## Si$_2$H$_6$S in #34
r²SCAN+rVV10 results
magnetic moment: 0.0 μB/atom

## FeTa$_2$VO$_8$ in #3
r²SCAN+U results
magnetic moment: 0.0 μB/atom

## IrSBr in #59
optB86b-vdW results
magnetic moment: 0.0 μB/atom

## CsCo2H4 in F-43m
r2SCAN results
magnetic moment: 0.0 μB/atom

## Na3Si5B3O16 in P21
r2SCAN results
magnetic moment: 0.0 μB/atom

## V$_7$O$_8$ in #12
r²SCAN+U results
magnetic moment: 0.0 μB/atom

## Fe$_5$(OH)$_2$F$_8$ in #8
r²SCAN+U results
remark: the magnetic order is undecided
magnetic moment: 0.0 μB/atom

## Cs$_3$Co$_2$Fe$_3$O$_{10}$ in #5
r²SCAN+U results
magnetic moment: 0.0 μB/atom

## monoclinic potassium tetrafluoroargentate(II)
r2SCAN results
remark: the magnetic order is undecided
magnetic moment: 0.1 μB/atom

## Na$_3$Mn$_2$S$_4$ in #15
r2SCAN results
magnetic moment: 0.0 μB/atom

## NiTi(OH)$_6$ in #146
r²SCAN+U+rVV10 results
magnetic moment: 0.0 μB/atom

## RbIF$_4$ in #140
r2SCAN results
magnetic moment: 0.0 μB/atom

## yttrium oxide hydroxide in #31
r²SCAN+rVV10 results
magnetic moment: 0.0 μB/atom

## Ir3Ge7 in Im-3m
r2SCAN results
magnetic moment: 0.0 μB/atom

## SrSiF6 in R-3m
r²SCAN+rVV10 results
magnetic moment: 0.0 μB/atom

## Cd$_2$P$_3$I in #15
r²SCAN+D4 results
magnetic moment: 0.0 μB/atom